According to r2SCAN+rVV10, the reaction O-H* + MoO2Cl2 → O-MoO2Cl* + HCl at a full inhibitor layer of tris(dimethylamino)(methyl)silane (bound by SiMe(NMe2)3 + H* → SiC5H15N2* + C2H7N; 1.4 per nm²), less one molecule per cell, on amorphous SiO2 surface bearing 4.1 OH groups per nm² (1.45 nm² cell) (remark: one patch of a glass that a learned potential made; the slab has a lower form) has a q_Bader of the reacting O atom at the transition state of -1.45 e, a q_Bader of the reacting H atom at the transition state of 0.52 e, a q_Bader of the reacting Mo atom at the transition state of 2.60 e and a q_Bader of the reacting Cl atom at the transition state of -0.63 e.
At the r2SCAN+rVV10 level, the reaction O-H* + MoCl5 → O-MoCl4* + HCl at a full inhibitor layer of methanesulfonic acid (bound by MeSO3H + OH* → CH3SO3* + H2O; 3.6 per nm²), less one molecule per cell, on amorphous Al2O3 surface bearing 7.2 OH groups per nm² (1.11 nm² cell) (remark: one patch of a glass that a learned potential made; the slab has a lower form) shows a q_Bader of the reacting O atom at the transition state of -1.22 e, a q_Bader of the reacting H atom at the transition state of 0.51 e, a q_Bader of the reacting Mo atom at the transition state of 2.21 e and a q_Bader of the reacting Cl atom at the transition state of -0.52 e.
At the r2SCAN+rVV10 level, the reaction [C5H7O2]* + Hf(MeCp)2Me(OMe) → Me* + [C5H7O2]Hf(MeCp)2(OMe)* (Hf(MeCp)2Me(OMe) = methoxo(methyl)bis(methylcyclopentadienyl)hafnium) at a full inhibitor layer of acetylacetone (enol) (bound by Hacac + OH* → C5H7O2* + H2O; 3.3 per nm²) on amorphous HfO2 surface bearing 6.7 OH groups per nm² (1.19 nm² cell) (remark: an unconfirmed saddle; one patch of a glass that a learned potential made) shows a q_Bader of the reacting O atom at the transition state of -1.28 e and a q_Bader of the reacting C atom at the transition state of -0.56 e.
According to r2SCAN+rVV10, the reaction O-H* + Ru(tmm)(CO)3 → O-Ru(CO)3(tmm·H)* (Ru(tmm)(CO)3 = tricarbonyl(trimethylenemethane)ruthenium) at a full inhibitor layer of trimethoxy(propyl)silane (bound by Si(nPr)(OMe)3 + H* → SiC5H13O2* + CH4O; 2.0 per nm²) on amorphous TiO2 surface bearing 4.1 OH groups per nm² (1.46 nm² cell) (remark: one patch of a glass that a learned potential made) has a q_Bader of the reacting O atom at the transition state of -1.05 e, a q_Bader of the reacting H atom at the transition state of 0.31 e, a q_Bader of the reacting Ru atom at the transition state of 0.97 e and a q_Bader of the reacting C atom at the transition state of -0.21 e.